DFT results

| crystal | functional | largest site-resolved magnetic moment [μ_B] | magnetization [T] | magnitude of the spin polarisation P at the Fermi energy [%] | energy of the lowest non-ferromagnetic order relative to the ferromagnetic state [meV per magnetic atom] |
|---|---|---|---|---|---|
| half-Heusler MnCoTe | r²SCAN | 3.75 | 0.93 | 100 | 34 |